First-principles data

single Al adatom at a densely packed step edge of Mo(110) | transition-state theory on PBEsol with r2SCAN+rVV10's prefactor (remark: the same calculation in r2SCAN+rVV10 missed its lab check on barriers) | rate constant k(25 °C) per path for descent of the step by hopping: 0.00021 s⁻¹ | rate constant k(100 °C) per path for descent of the step by hopping: 0.42 s⁻¹ | rate constant k(250 °C) per path for descent of the step by hopping: 2500 s⁻¹ | rate constant k(400 °C) per path for descent of the step by hopping: 310000 s⁻¹
a-HfO2 slab with 6.7 surface OH per nm², reaction Hf(NMe2)4 → HfC8H24N4(H)* (in which the surface's O-H bond parts, with what it took from the surface in brackets; Hf(NMe2)4 = tetrakis(dimethylamido)hafnium) at a full inhibitor layer of trimethoxy(propyl)silane (bound by Si(nPr)(OMe)3 + H* → SiC5H13O2* + CH4O; 2.5 per nm²), less one molecule per cell,, supercell area of 1.19 nm² | rev-vdW-DF2//r2SCAN+rVV10 (remark: not checked against measurements; one patch of a glass that a learned potential made) | transition-state energy relative to the separated reactants: -0.20 eV | activation energy from the adsorbed state: 0.59 eV | ΔETS, inhibited minus uninhibited surface, each at its best site: 1.67 eV | ΔE_rxn (separated reactants → adsorbed products): -0.65 eV